{"compound": "B5N3As2", "space_group": "Cm", "system": "substitutional Sb impurity at the As site (site 1 of 2), site fraction 1/6", "method": "OFR2", "calculated energy of the lowest unoccupied state relative to the highest occupied state [eV]": 0.000}
{"compound": "ZrTi2WC4", "space_group": "C2/m", "method": "TPSS", "remark": "doubtful: it includes the strain energy of another functional's geometry", "E_form [eV atom⁻¹]": -0.77}